HgCaCl2 (R-3m), +1.12% shear, axes [0001] and [11-20] / PET-OMat-S (machine-learned potential) (remark: doubtful: it relaxed to a cell whose proportions differ from the given one's by over 8%) / stress in shear: -0.003 GPa
PtZrSSe3 (P3m1), under biaxial strain of +2.25% in the (0001) plane, other dimensions fixed / r²SCAN+D3(BJ) / mean nearest-neighbour distance: 2.576 Å / d_min(Zr–first shell): 2.578 Å / d_max from Zr to its first coordination shell: 2.709 Å
NbTa2TiC2 (Pm) / HISS / N(E) within ~0.2 eV of EF: 0.372 states/eV per atom
NiIrSr (Imma) / SevenNet-0 (machine-learned potential) (remark: without LO-TO splitting) / highest optical phonon frequency at Γ: 185 cm^-1
Nb2B (R3m) / r²SCAN+SOC / average volume per atom: 14 A^3/atom
ZnPdLa2As2O2 (P-4m2), under uniaxial strain of +1.6% in the [100] direction / rev-vdW-DF2 / theoretical Eg: 0.0 eV
ordered Cd0.25Mg0.75Se0.5S0.25Te0.25 (Cm) / DFT-LDA / electron band mass: 0.17 m_e
Ag3Pd5 (Cmmm), under uniaxial strain of +0.8% in the [010] direction / LDA (VWN) / theoretical Eg: 0.0 eV
Cs2AuCl (R-3m) / vdW-DF2 (remark: doubtful) / directional harmonic mean hole mass ⟨1/mh*⟩⁻¹: 3.211 m_e
CaC4S4 (I41/amd) / r2SCAN meta-GGA / theoretical Eg: 1.9 eV
Ga2Mg2Se5 (P-3m1) / PET-MAD-S 1.6+D3(BJ) (machine-learned potential) / elastic modulus C44: 14.78 GPa / Voigt-Reuss-Hill Poisson ratio ν_VRH: 0.225
ordered MgSnP1.5As0.5 (C2), (001) in-plane biaxial strain of +2.25% / DFT-LDA / average volume per atom: 26 A^3/atom
HfZr3In2 (P-3m1) / PET-OMAD-S (machine-learned potential) / E_f: -0.3 eV atom⁻¹
Ga4CdP4Se (R3m), under uniaxial strain of +0.5% in the [0001] direction / r2SCAN meta-GGA / mean transverse strain ε_trans: -0.101 %
MgPd3Ni2 (P-3m1) / DFT (PBEsol) / elastic modulus C44: 33.71 GPa / maximum local spin moment: 0.546 Bohr magnetons
ordered K0.5Na0.5C (Pmmn) / AFQMC / cohesive energy per atom: 4.178 eV atom⁻¹